N substituting for one Mo atom at a depth of 4.6 Å in Mo(100), N moves off-site on relaxation by rev-vdW-DF2 => height of the nitrogen atom over the uppermost atoms of the pristine surface -3.09 angstrom, distance of N from the ideal lattice position 1.51 angstrom, minimum N–Mo interatomic distance 2.07 angstrom, N Bader charge -1.33 e, maximum relaxation distance of any host atom 0.42 angstrom
atomic N adsorbate on the Ir(111) slab, N coverage 1.7 atoms/nm², lowest-energy site by rev-vdW-DF2 => height of the nitrogen atom over the uppermost atoms of the pristine surface 1.13 angstrom, minimum N–Ir interatomic distance 1.96 angstrom, N Bader charge -0.69 e
the transition state for diffusion of N into the Si-terminated C54-TiSi2(111) surface, axes a < b < c, the most weakly bound atom of an adsorbed layer of 4.4 N atoms/nm² (3 per cell), with the others left on the surface, between its most stable site up to 2.15 Å deep and that 2.15 to 4.3 Å deep by rev-vdW-DF2 (remark: the clean surface is partly reconstructed) => height of the nitrogen atom over the uppermost atoms of the pristine surface -2.07 angstrom, minimum N–Si interatomic distance 1.72 angstrom, minimum N–Ti interatomic distance 1.90 angstrom, shortest distance from this nitrogen atom to another nitrogen atom of the layer 3.62 angstrom, N Bader charge -1.76 e
atomic N on the Si-terminated tetragonal MoSi2(112) surface, N coverage 4.8 atoms/nm² (4 per cell), most weakly bound adatom at its most stable site, the rest staying adsorbed by rev-vdW-DF2 => height of the nitrogen atom over the uppermost atoms of the pristine surface 0.74 angstrom, minimum N–Si interatomic distance 1.77 angstrom, shortest distance from this nitrogen atom to another nitrogen atom of the layer 2.99 angstrom, N Bader charge -2.16 e
subsurface interstitial N under the Rh(111) surface, 1.8 N atoms/nm², most stable site 2.15 to 4.3 Å deep by rev-vdW-DF2 => height of the nitrogen atom over the uppermost atoms of the pristine surface -3.21 angstrom, minimum N–Rh interatomic distance 2.00 angstrom, N Bader charge -0.83 e
N substituting for one Si atom at a depth of 5.0 Å in Si/Ti-terminated TiSi(210), axes b < c < a by rev-vdW-DF2 => height of the nitrogen atom over the uppermost atoms of the pristine surface -5.17 angstrom, distance of N from the ideal lattice position 0.70 angstrom, minimum N–Ti interatomic distance 1.93 angstrom, N Bader charge -1.55 e, maximum relaxation distance of any host atom 0.42 angstrom
N substituting for one Ru atom at a depth of 2.1 Å in Ru(0001), N moves off-site on relaxation by rev-vdW-DF2 => height of the nitrogen atom over the uppermost atoms of the pristine surface -0.85 angstrom, distance of N from the ideal lattice position 1.92 angstrom, minimum N–Ru interatomic distance 1.93 angstrom, N Bader charge -0.94 e, maximum relaxation distance of any host atom 0.19 angstrom
substitutional N at the Ir site 0.3 Å below the Al/Ir-terminated IrAl(110) surface, N moves off-site on relaxation by rev-vdW-DF2 => height of the nitrogen atom over the uppermost atoms of the pristine surface 0.01 angstrom, distance of N from the ideal lattice position 1.32 angstrom, minimum N–Al interatomic distance 1.98 angstrom, minimum N–Ir interatomic distance 2.08 angstrom, N Bader charge -1.82 e, maximum relaxation distance of any host atom 0.35 angstrom